DFT results

crystal & symmetry & case & method & result \\
\hline
YCuAg & #63 & - & PET-OMat-S (machine-learned potential) & lowest zone-center optical phonon frequency (negative if imaginary) 66.87 1/cm \\
Ti2In & Cmcm & -1.5% biaxial strain in the (001) plane & DFT (PBEsol) & lowest zone-center optical phonon frequency (negative if imaginary) 25.49 1/cm \\
Mg$_2$SeTe & #156 & P = 4.5 GPa & DFT (PBEsol) & lowest zone-center optical phonon frequency (negative if imaginary) 34.98 1/cm \\
ZrTa$_2$Si$_2$ & #127 & - & hybrid DFT (HSE06) & lowest zone-center optical phonon frequency (negative if imaginary) 103.2 1/cm \\
CsRbV$_2$As$_4$ & #216 & - & PET-MAD-S 1.6 (machine-learned potential) & lowest zone-center optical phonon frequency (negative if imaginary) -38.17 1/cm \\
FrCs$_3$Br$_4$ & #65 & - & DFT (r2SCAN) & lowest zone-center optical phonon frequency (negative if imaginary) 21.64 1/cm; average electronic part of the relative permittivity 2.465; mean long-wavelength refractive index 1.570 \\
MoW$_3$Te$_8$ & #187 & - & DFT-LDA & lowest zone-center optical phonon frequency (negative if imaginary) 71.73 1/cm \\
Hg$_6$MgS$_2$Se$_5$ & #160 & - & DFT (PBEsol) & lowest zone-center optical phonon frequency (negative if imaginary) 14.22 1/cm \\
B20-type manganese monogermanide & - & P = 15 GPa & DFT (r2SCAN) & lowest zone-center optical phonon frequency (negative if imaginary) 143.4 1/cm \\
MgZnSeS & P1 & on the lattice of MgCdSeS & DFT (r2SCAN) & lowest zone-center optical phonon frequency (negative if imaginary) 61.06 1/cm \\
Rh$_2$CdCu$_3$ & #65 & using the Rh$_2$CdZn$_3$ cell parameters & DFT (r2SCAN) & lowest zone-center optical phonon frequency (negative if imaginary) 72.77 1/cm \\
Mn$_3$Ga$_2$Al & #65 & applied [010]–[001] shear of +4.5% & DFT (r2SCAN) & lowest zone-center optical phonon frequency (negative if imaginary) 154.4 1/cm \\
InGaSe$_2$ & #156 & - & HSE06+D3 & lowest zone-center optical phonon frequency (negative if imaginary) 12.59 1/cm \\
alpha-tin monosulfide & #62 & under biaxial strain of +1.5% in the (001) plane & hybrid DFT (HSE06) & lowest zone-center optical phonon frequency (negative if imaginary) 35.36 1/cm \\
AlB2-type magnesium diboride & - & - & CHGNet 0.3.0 (machine-learned potential) & lowest zone-center optical phonon frequency (negative if imaginary) 241.9 1/cm \\
TiCuAl2 & Imm2 & on the lattice of CoCuAl2 & DFT (PBEsol) & lowest zone-center optical phonon frequency (negative if imaginary) 217.7 1/cm \\